| Compound | Symmetry | System | Functional | Remark | Result |
|---|---|---|---|---|---|
| aqueous cleavage of the Ge-S bond of Ge(OH)3-SGeH3 (a cluster model of sulfur-passivated germanium) by HF with H3O⁺ | - | microsolvated by 3 additional H2O, c(preassociated etchant) = 1 mol/L, associative path | LC-ωPBE-D3(BJ)/SMD//B3LYP-D4 | this method missed its lab check | Gibbs energy change ΔG for forming the prereaction complex from the separated reactants at 25 °C 20.2 kJ/mol; Gibbs free energy at 25 °C of adduct intermediate Int1 referenced to the infinitely separated reactants 53.1 kJ/mol; Gibbs energy ΔG of transition state 2 (transfer of hydrogen) relative to the infinitely separated reactants at 25 °C 71.5 kJ/mol; Gibbs energy ΔG of the 2nd intermediate (addition complex) relative to the infinitely separated reactants at 25 °C 54.1 kJ/mol; Gibbs free energy of the product complex relative to the separated reactants at 25 °C 40.7 kJ/mol |
| Sn2IrCa | Cmcm, orthorhombic | DFT-r2SCAN optimised structure, a_0 < c_0 < b_0 | r2SCAN | - | specific Sharvin conductance, (001) plane 0.367 ×10¹⁵ S/m²; specific Sharvin conductance, (100) plane 0.433 ×10¹⁵ S/m²; specific Sharvin conductance, (010) plane 0.272 ×10¹⁵ S/m²; specific Sharvin conductance, (110) plane 0.416 ×10¹⁵ S/m²; specific Sharvin conductance, (101) plane 0.424 ×10¹⁵ S/m²; specific Sharvin conductance, (011) plane 0.350 ×10¹⁵ S/m² |
| amorphous InGaZnO4 | - | O atom (bonded to 1 In, 1 Ga and 1 Zn; 3.51 Å from the defect) at an O vacancy holding one H (charge -1; as H on metal; the missing O was bonded to 3 In; nearest metals In at 1.9 Å, In at 2.0 Å, In at 2.2 Å, Zn at 3.0 Å and In at 3.1 Å) | LAK on r2SCAN geometries | such values missed their lab check; a learned potential made the glass; it may ionize in a larger cell; metals trap two of the electrons, and in HSE06 such forms are almost never as stable as charge +1 | nuclear quadrupole coupling constant C_Q of ¹⁷O 4.17 MHz |
| indium interstitial in hydrogenated SiCN glass, 39 at.% hydrogen | - | net charge +3, Fermi energy at midgap, cell average over ground-state sites | r2SCAN | not checked against measurements; the glass is a bond-switching model | heat of solution relative to bulk In 6.69 eV; solution energy relative to a free indium atom 4.30 eV |
| gaseous dmbd | - | name: 2,3-dimethyl-1,3-butadiene | binary-encounter-Bethe (BEB) theory on Hartree-Fock orbitals with an ωB97M-V threshold | not checked against measurements | electron kinetic energy at the ionisation cross-section peak (E_peak) 74 eV |
| Hf | P63/mmc, hexagonal | 1/3[-1-123](11-22) slip | RPBE on r2SCAN geometries | not checked against measurements | γ_us (normal and lateral relaxation) 893 mJ/m² |
| porous organosilicate glass (SiCOH) with two methyl groups to three Si (modelled as Si27C18O45H54) | - | one H2 molecule, at one cell's bottleneck, centred 2.56 Å from the nearest atom of the undisturbed glass, closest contact H to H 2.64 Å, at the transition state | r2SCAN+rVV10 | the glass is a bond-switching model | harmonic vibrational frequency of the guest's highest mode with the glass atoms frozen 4380 cm⁻¹; rigid-host harmonic frequency ω of guest mode 2 (in descending order of frequency) 250 cm⁻¹; 3rd highest harmonic vibrational wavenumber of the guest in the rigid glass 210 cm⁻¹; 4th highest guest harmonic frequency in the frozen-host approximation 160 cm⁻¹ |
| D8m W5Si3 | - | - | PBEsol + Boltzmann transport | the same calculation in r2SCAN missed its lab check; the mean free path is too short for Boltzmann transport to be reliable | a-axis electron mean free path at 295 K, ρλ/ρ_ph 3.10 nm; EMFP at 295 K, ∥ c (ρλ product / phonon-limited resistivity) 2.97 nm; electron mean free path along [100], weighted by contribution to the current, at 295 K 3.48 nm; current-weighted electron mean free path along the c axis at 295 K 3.38 nm |
| a-In-Ga-O (cation ratio In:Ga = 1:5) | - | O atom (bonded to 3 Ga; 3.26 Å from the defect) at an O vacancy (charge 0; the missing O was bonded to 1 In and 2 Ga; nearest metals In at 1.5 Å, Ga at 1.8 Å, Ga at 2.5 Å, Ga at 3.4 Å and Ga at 3.7 Å) | r2SCAN | such values missed their lab check; a learned potential made the glass | nuclear quadrupole coupling constant C_Q of ¹⁷O 4.89 MHz; η_Q 0.52 |
| reaction Mo((CH3)3CN)2(N(CH3)2)2(g) + 2/3 Si3H8(g) → MoSi2(s) + (CH3)3CNH2(g) + CH3C(CH2)CH3(g) + 2 CH3NCH2(g) + 19/6 H2(g) + 1/2 N2(g) | - | - | RPBE//rev-vdW-DF2 | this method missed its lab check, putting depositions too far uphill | ΔE_el for the reaction -0.07 eV; free energy change of the reaction at 200 °C, 1 bar of each gas -4.27 eV; free energy change of the reaction at 300 °C, 1 bar of each gas -5.04 eV; free energy change of the reaction at 400 °C, 1 bar of each gas -5.82 eV |
| gas-phase reaction MoO2Br2 + Si(CH3)(OSiH3)3 → MoO2(CH3)Br + SiBr(OSiH3)3 | - | second reactant: a molecular model of a methyl; surface modeled: a low-k organosilicate | ωB97X-D3(BJ) | - | length of the reacting Mo–Br bond in the first reactant 2.38 Å; MBO(Mo–Br) for the reacting bond in the first reactant 1.03; q_Hirshfeld(Mo) in the first reactant 0.83 e; length of the reacting Si–C bond in the second reactant 1.84 Å; second-reactant Mayer bond order for the Si–C bond that undergoes reaction 1.22; Hirshfeld partial charge on Si at the reaction site of the second reactant 0.57 e |
| NaCl-type GaN with Ti on 18.8% of cation sites, compensated by 6.25% cation-site vacancies | - | stress-free, Ga36Ti9N48 SQS supercell, one configuration | r2SCAN | the same calculation in r2SCAN+rVV10 missed its lab check | energy above the wurtzite phase 535.1 meV per formula unit |
| gas-phase DEA channel TaCl(NH2) + e⁻ → TaCl + NH2⁻ | - | - | r2SCAN-D4//ωB97X-D3(BJ) | not checked against measurements; a ground state's spin is unsure | thermochemical threshold at 0 K 4.26 eV |
| InN | P63mc, hexagonal | 1/3[1-100](0001) slip, glide set, 3% normal extension of the slip plane, enthalpy-type fault energy at the fixed normal stress this strain produces | r2SCAN | - | magnitude of the slip vector 2.048 Å |
| Au_1 on Mo(110) | - | - | r2SCAN+rVV10 | - | shortest interatomic distance to Mo at the equilibrium adsorption site (lowest in energy) 2.68 Å; adsorption height at the most stable site, measured from the clean surface's topmost atom 2.10 Å; Bader charge q in the most favorable site -0.57 e; adatom spin moment magnitude (Hirshfeld) at the preferred adsorption site 0.00 μB |
| amorphous HfO2 with 6.7 OH per nm² | - | reaction O-H* + Hf(MeCp)2Me2 → O-Hf(MeCp)2Me* + CH4 (Hf(MeCp)2Me2 = dimethylbis(methylcyclopentadienyl)hafnium) at a full inhibitor layer of bis(dimethylamino)dimethylsilane (bound by SiMe2(NMe2)2 + H* → SiC4H12N* + C2H7N; 1.7 per nm²), 1.19 nm² cell | r2SCAN+rVV10 | one patch of a glass that a learned potential made | QTAIM charge of the reacting O atom at the transition state -1.30 e; QTAIM charge of the reacting H atom at the transition state 0.45 e; QTAIM charge of the reacting Hf atom at the transition state 2.23 e; QTAIM charge of the reacting C atom at the transition state -0.44 e |
| atomic F adsorbed on Ru(0001), with a full layer of H in fcc hollows | - | coverage 0.99 per nm² | RPBE | not checked against measurements; at best metastable, as a reacted form is lower in r2SCAN+rVV10 | adsorption energy (negative if bound) -2.61 eV; adsorption energy per half F2 molecule consumed, free F2 as reference -1.62 eV |
| unsupported (-111) nanosheet comprising 6 cationic layers of m-HfO2 (P21/c) | - | bare, doped with 1 Y for Hf and 1 interstitial H per 44 Å² cell, dopants in the middle layers | one-shot HSE06 on r2SCAN+rVV10 orbitals and geometries | not checked against measurements | solution energy (taking up bixbyite Y2O3 and H2O and giving off monoclinic HfO2) 0.323 eV per Y |
| fluorosilicate glass (SiOF) with 7% F (modelled as Si36F8O68) | - | reaction Si-F + HCl → Si-Cl + HF of one molecule with one Si-F bond, at one 1.58 Å bond picked as typical, with the attacked Si bonded to F at 1.58, O at 1.60, O at 1.60 and O at 1.63 Å, and the leaving F to 1 Si | transition-state theory on r2SCAN+rVV10 | not checked against measurements; the glass is a bond-switching model; no tunnelling or back reaction | log10(A/s⁻¹) at 900 °C (ZPE term included in A) 12.0 |
| the gas-phase reaction SiEt(NMe2)3 → SiEt(NMe2)2 + NMe2 | - | - | ωB97M-V//PBE0-D3(BJ) | not checked against measurements | bond dissociation enthalpy at 298 K 413.9 kJ/mol; Gibbs free energy change of the reaction at 298 K and 1 bar 353 kJ/mol; Gibbs free energy change of the reaction at 500 K and 1 bar 311 kJ/mol; Gibbs free energy change of the reaction at 700 K and 1 bar 270 kJ/mol |
| YB4 | P4/mbm, tetragonal | r2SCAN lattice parameters and atomic positions | r2SCAN+SOC + Boltzmann transport with a constant mean free path | the same calculation in r2SCAN missed its lab check; so anisotropic that a polycrystal's value can lie far from the mean | 295 K Hall concentration (unsigned, from the mean Hall coefficient) 1.00 ×10²² cm⁻³; μ_H/λ at 295 K (mean free path λ in nm) 2.05 cm² V⁻¹ s⁻¹ |
| gaseous FeBr2(CO) | - | name: dibromo(carbonyl)iron | ωB97M-V//ωB97X-D3(BJ) | not checked against measurements; unsure, as CCSD(T) disagrees | vertical ionization energy 9.65 eV |
| O vacancy filled by one H in amorphous In-Ga-Zn oxide, In:Ga:Zn atomic ratio 4:2:3 | - | mean across sites | HSE06 | a learned potential made the glass; not checked against measurements; in r2SCAN it would probably ionise first at some sites | lowest single-hop barrier from metal-bound H to hydroxyl, charge state +1 1.21 eV; E_a,min of a single metal-to-metal H hop, q = +1 1.77 eV |
| aqueous wet-etch step in which water breaks the Si-Cl bond of the post-halogen-etch silicon model cluster SiH2(SiH3)-Cl | - | in neat water with 3 additional explicit waters, associative route | PBE0-D3(BJ)/SMD//B3LYP-D4 | this method missed its lab check; rough, as its top isn't a saddle | Gibbs free energy of activation ΔG‡ at 25 °C for the greatest climb from the reactants or any previously reached minimum 24.4 kJ/mol; log10(k_Eyring/s⁻¹) per bond at 25 °C in pure water 8.5 |
| SiC | P63mc, hexagonal | Sn_Si at the Si core of the basal-plane 90° Shockley partial dislocation, 4H polytype, Burgers vector 1/3⟨1-100⟩, line along ⟨11-20⟩, glide plane (0001), core structure: glide set, with the double-period reconstruction, one defect per 12.3 Å of line | r2SCAN | - | Sn nearest-neighbour distance at the dislocation core (q = 0) 2.12 Å; net atomic charge of Sn at the dislocation core from Löwdin population analysis, charge state 0 1.10 e; core-centre distance of the minimum-energy site, charge 0 2.0 Å; excess Voronoi volume of its most stable site in the clean dislocation core, for charge state 0 8.1 % |
| SiBr4(a) → SiBr3(a) + Br(a) on the Si-terminated (10-12) face of NbSi2 | - | - | harmonic transition-state theory on optB88-vdW//rev-vdW-DF2 | the same calculation in rev-vdW-DF2 missed its lab check on barriers | log10(k_1/s⁻¹), forward step, T = 200 °C 9.3; log10(k_1/s⁻¹), forward step, T = 300 °C 9.9; log10(k_1/s⁻¹), forward step, T = 400 °C 10.3; log₁₀(k_−1/s⁻¹), reverse step, per site with θ = 1 for each reacting adsorbate, T = 300 °C -2.7; reactive sticking coefficient at 300 °C (log10) -1.6 |
| a-Al2O3 (7.2 OH/nm²) | - | reaction Mo(CO)6 → Mo(CO)5* + CO at a full inhibitor layer of aniline (bound by aniline + OH* → C6H6N* + H2O; 4.5 per nm²), less one molecule per cell,, cell footprint 1.11 nm² | r2SCAN+rVV10 | not checked against measurements; one patch of a glass that a learned potential made; the slab has a lower form | ΔE, separated reactants → adsorbed products 1.82 eV; reaction energy from the separated reactants to the separated products 1.99 eV |
| Ge in place of one Si atom 0.6 Å below the Co/Si-terminated CoSi(100) surface | - | - | BEEF-vdW on rescaled rev-vdW-DF2 geometries | the same calculation in rev-vdW-DF2 missed its lab check on pure metals | segregation energy E_seg with respect to the same type of site at a depth of 4.4 Å (negative if this site is favoured) -0.48 eV |
| adsorbed MoO2Cl2 on a hydroxylated rutile SnO2(110) slab with 4.7 terminal OH and 4.7 bridging OH per square nanometre | - | molecularly adsorbed at 0.78 per nm² | r2SCAN+rVV10 | - | shortest bond from adsorbate Mo to surface O 2.22 Å; shortest O-H···O hydrogen bond length, from surface H to acceptor O 1.68 Å; largest change in Mo-Cl bond length on adsorption 0.148 Å; largest change in Mo-O bond length on adsorption 0.062 Å |
| Pca2₁ Hf0.5Zr0.5O2 with 12.5% Yb on cation sites, compensated by vacancies on 3.12% of O sites | - | 0 GPa, Hf14Zr14Yb4O62 quasirandom supercell, single configuration, single domain, 1-axis on the long axis, 3-axis on the polarization vector as defined from cubic fluorite | PBEsol | not checked against measurements | elastic stiffness constant C11 327 GPa; elastic stiffness constant C22 372 GPa; elastic stiffness constant C33 376 GPa; elastic stiffness constant C23 131 GPa; elastic stiffness constant C13 115 GPa; elastic stiffness constant C12 142 GPa |
| bare Ir(111) | - | surface Ir atom (bonded to 9 Ir, and to N of the adsorbate; 0.2 Å above the adsorbate-free surface's top heavy atom; one of 2 alike) beside intact adsorbed Hf(NMe2)4, coverage 0.98 per nm² | r2SCAN ΔSCF on r2SCAN+rVV10 geometries | its lab check passed, but had no case like this | E_B(Ir 4f7/2) (E_F = 0, calibrated to one experimental line) 60.69 eV; E_B(Ir 4f7/2) − E_B(substrate Ir 4f7/2) -0.12 eV; initial-state contribution to the Ir 4f7/2 core-level shift relative to the substrate peak -0.22 eV; Ir 4f7/2 core-level shift from the substrate line (final-state part only) 0.10 eV |
| amorphous In-Ga-Zn-O (In:Ga:Zn = 2:1:1) | - | O atom (of a hydroxyl; neighbours In at 2.07 Å (which has 5 O), Zn at 2.15 Å (4 O); H at 0.976 Å; 0.98 Å from the defect) at an O vacancy holding two H (charge +2; as one H on metal and a hydroxyl; the missing O was bonded to 2 In and 2 Zn; nearest metals Zn at 1.9 Å, In at 2.2 Å, In at 2.2 Å, Zn at 2.6 Å and Zn at 3.5 Å) | r2SCAN | not checked against measurements; a learned potential made the glass; without the cell's charged background, about 0.2 eV higher per unit of positive charge; with the core hole its sign may differ | initial-state ΔBE(O 1s) vs. the O mean in the defect-free film 0.60 eV; O 1s binding energy shift without final-state effects, relative to the same atom in the absence of the defect 0.71 eV |